compound  space group  case  functional  remark  interaction energy of the pair (negative for attraction) [eV]
orthorhombic Zr₅TaCoGa₂  Ama2, no. 40  far pair  HSE06  doubtful: it includes the strain energy of another functional's geometry  -0.004
triclinic ordered Ge₄RuAs₀.₅P₃.₅  P1, no. 1  close pair  r²SCAN+D3(BJ)-ATM  doubtful: it includes the strain energy of another functional's geometry  0.004
monoclinic Na₂H₆N₄C₄O₅F  Cm, no. 8  close pair  HSE06  doubtful: it includes the strain energy of another functional's geometry  -1.429
triclinic ordered PtSe₁.₄S₀.₂Te₀.₄  P-1, no. 2  close pair  PET-MAD-S 1.6 (machine-learned potential)  doubtful: it includes the strain energy of another functional's geometry  0.003
monoclinic Ti₃Sn₁₂S₁₅P₂Se₁₃  Cm, no. 8  far pair  SevenNet-l3i5+D3(BJ) (machine-learned potential)  -  0.048
monoclinic LuIn₈As₉  Cm, no. 8  close pair  PET-MAD-S 1.6 (machine-learned potential)  -  -0.037
monoclinic Co₃CuAu₅In₆  Cm, no. 8  close pair  HSE06  doubtful: it includes the strain energy of another functional's geometry  -0.598
triclinic Na₂ZrGe₂SO₆  P1, no. 1  close pair  rev-vdW-DF2  doubtful: it includes the strain energy of another functional's geometry  0.218